Simulation summary

We ran r²SCAN on FeCoIrGa (F-43m) and found that its ε1 at 633 nm is 16 and its imaginary permittivity ε″ at 633 nm is 31.
When monoclinic SnPdSr (P2₁/c) is calculated with r²SCAN, the minimum Pd–Sn interatomic distance is 2.61 Å and the minimum Sr–Pd interatomic distance is 3.04 Å.